Within r2SCAN+rVV10, the etch step (*O)2SiF2 + CF3(g) → (*O)SiF2• + *OCF3 (CF3• breaking the Si-O back bond, from the O side; once the site has reacted with 1 HF) on fluorine-covered α-cristobalite SiO2(101) at 4.9 F atoms/nm² (1.63 nm² cell) (remark: not checked against measurements) is found to have an adsorption energy ΔE_ads of the unreacted species (more negative = more strongly bound) of -0.24 eV and a reaction energy at the most favourable site found (product relative to separated reactants) of 1.30 eV.
Within HSE06-D3(BJ)//r2SCAN+rVV10 with a ωB97M-V cluster correction, the reaction Si-H* + Pt(acac)2 → Si-Pt(acac)* + Hacac (ligand exchange on a hydrogen-ended surface) on Si(100)-(2×1), with one H on each dimer atom (1.18 nm² cell) (remark: not checked against measurements) is found to have a net energy change from isolated reactants to isolated products of -0.75 eV.
Within rev-vdW-DF2//r2SCAN+rVV10, the reaction La* + 3 F* + 2 Htfac(g) → La vacancy + LaF(tfac)2(g) + 2 HF(g) (tfac = trifluoroacetylacetonate) at a top La atom (originally bonded to 9 F) on LaF3(0001) (1.33 nm² cell) (remark: r2SCAN+rVV10 missed its lab check on which materials etch) is found to have a ΔE_overall per atom removed of 4.76 eV.
P out-diffusion at the stepped Rh(211) surface (1.4 P atoms/nm², from its most stable site 2.15 to 4.3 Å deep to that on the surface) was studied in RPBE on rescaled rev-vdW-DF2 geometries (remark: not checked against measurements; a host atom moved far off its site; metastable, as a structure with a displaced host atom lies lower; a lower route may have been missed; not the effective barrier, as the route passes a lower minimum that would trap the atom), where its energy of the saddle point relative to the starting site, without zero-point energy equals 0.58 eV.